Calculated properties

## an adlayer of atomic N on Si-terminated Mo5Si3(110), 1.01 nm² cell
rev-vdW-DF2 results
remark: not checked against measurements
average formation energy per adsorbate with respect to N2 gas, 1.0 adsorbates/nm²: -0.98 eV